Calculated properties

Task: estimate the PBEsol result for HfZr3O8 [C2/m].
Answer: mean distance from the Zr site to its 6 nearest neighbours 2.093 Å

Q: What does rVV10 give for ZrPdS4 [P2/m]?
A: The mean distance from the Zr site to its 6 nearest neighbours is 2.583 Å.

Task: estimate the PBE result for WZr2SnS8 [C2/m].
Answer: mean distance from the Zr site to its 6 nearest neighbours 2.572 Å

Task: estimate the PBEsol result for Zr4S5Se3 [Cm].
Answer: mean distance from the Zr site to its 6 nearest neighbours 2.599 Å

Q: What does PBE+D3(BJ) give for ZrPtS2Se2 [P2/m]?
A: The mean distance from the Zr site to its 6 nearest neighbours is 2.598 Å.

Task: estimate the r2SCAN result for ZrHfCN [Cm].
Answer: mean distance from the Zr site to its 6 nearest neighbours 2.314 Å

Q: What does PBE+D3(BJ) give for ZrSnS4 [C2/m]?
A: The mean distance from the Zr site to its 6 nearest neighbours is 2.574 Å.

Task: estimate the PBE result for ZrNbN2 [P-6m2] (remark: doubtful).
Answer: mean distance from the Zr site to its 6 nearest neighbours 2.285 Å

Task: estimate the PBE result for HfZrGe2O8 [Cm].
Answer: mean distance from the Zr site to its 6 nearest neighbours 2.100 Å

Q: What does PBEsol give for CrZrCN [Cm]?
A: The mean distance from the Zr site to its 6 nearest neighbours is 2.247 Å.

Q: What does LDA give for ZrMoN2 [P-3m1] (remark: doubtful)?
A: The mean distance from the Zr site to its 6 nearest neighbours is 2.267 Å.

Q: What does PBEsol give for TiZr3O8 [P2/m]?
A: The mean distance from the Zr site to its 6 nearest neighbours is 2.089 Å.

Task: estimate the r2SCAN result for HfZrN2 [C2/m].
Answer: mean distance from the Zr site to its 6 nearest neighbours 2.301 Å

Q: What does LDA give for Zr2GeSiO8 [C2/m]?
A: The mean distance from the Zr site to its 6 nearest neighbours is 2.062 Å.

Q: What does PBEsol give for TaZrPt2Te8 [P2/m]?
A: The mean distance from the Zr site to its 6 nearest neighbours is 2.873 Å.

Q: What does PBE+D3(BJ) give for ZrPtSe4 [C2/m]?
A: The mean distance from the Zr site to its 6 nearest neighbours is 2.676 Å.